Calculated properties

ordered InAs₀.₅Sb₀.₅ (P-4m2, tetragonal) | PET-OMAD-S (machine-learned potential) | G_VRH 21.52 GPa | Young's modulus (Voigt–Reuss–Hill average) 55.72 GPa | second-order elastic constant C11 79.18 GPa | second-order elastic constant C12 19.84 GPa | second-order elastic constant C13 36.16 GPa | second-order elastic constant C33 64.22 GPa
B20 RuSi, +0.75% biaxial strain in the (001) plane | DFT-PBEsol (remark: without LO-TO splitting) | highest phonon wavenumber at q = 0 (without LO–TO splitting) 443 cm⁻¹
Al2ScN3 (P3m1) | DFT-PBEsol | electron effective mass 0.84 m_e
ordered Sn₀.₇₅Si₀.₂₅O₂ (Cmmm, orthorhombic) | DFT (LDA) (remark: doubtful: it includes the strain energy of another functional's geometry) | E_form -2.20 eV/atom
ordered Ba₀.₅Sr₀.₅O (R-3m, rhombohedral), P2/m order | rigid-ion Morse (force field) | volume per atom 18.8 Å3/atom
InBSeF₄ (F-43m, cubic) | DFT-PBEsol (remark: doubtful; without LO-TO splitting) | highest phonon wavenumber at q = 0 (without LO–TO splitting) 1022 cm⁻¹
defect chalcopyrite ZnIn₂Se₄ | HSE06@PBE | calculated minimum direct band gap 1.702 eV [lab value: smallest direct gap 1.82 eV (thiogallate, 300 K, optical)]
Ni₂Cu (Fm-3m, cubic), at 20 GPa | optB88-vdW | net magnetic moment μ 0.30 Bohr magnetons per atom
InS, sheet, +0.8% uniaxial strain in its plane, at right angles to a shortest lattice vector | PBE+D2 | calculated energy band gap 1.65 eV
Al₂Ti (Fm-3m, cubic) | DFT-PBEsol | second-order elastic constant C44 8.22 GPa | isotropic Poisson ratio (VRH) 0.444 | polycrystalline longitudinal sound velocity 5.467 km s⁻¹ | polycrystalline shear wave velocity 1.731 km s⁻¹ | Debye temperature from elastic constants 218.5 K
PtReS₃Se (P3m1, trigonal) | DFT (LDA) (remark: doubtful: it includes the strain energy of another functional's geometry) | E_form -0.18 eV/atom
MoReTe₄ (P-6m2, hexagonal) | rev-vdW-DF2 | net magnetic moment μ 0.06 Bohr magnetons per atom